{"compound": "CaCrO₄·H₂O", "space_group": "Pbca", "method": "r2SCAN", "distance to the next valence band [eV]": 0.00}
{"compound": "MgHgSe2", "space_group": "Cm", "method": "r2SCAN+rVV10", "distance to the next valence band [eV]": 0.04}
{"compound": "C9H12O5", "space_group": "P-1", "method": "r2SCAN+rVV10", "distance to the next valence band [eV]": 0.00}
{"compound": "LaScS₃", "space_group": "Pnma", "method": "r2SCAN", "distance to the next valence band [eV]": 0.06}
{"compound": "K₂Si₄O₉", "space_group": "P6₃/m", "method": "r2SCAN", "distance to the next valence band [eV]": 0.00}
{"compound": "Ba2BeZrS5", "space_group": "Cmc21", "method": "r2SCAN+rVV10", "distance to the next valence band [eV]": 0.00}
{"compound": "KCu₂AsS₃", "space_group": "P1̄", "method": "r2SCAN", "distance to the next valence band [eV]": 0.09}
{"compound": "Cs₃Rb₃CaCl₈", "space_group": "R3̄m", "method": "r2SCAN+rVV10", "distance to the next valence band [eV]": 0.00}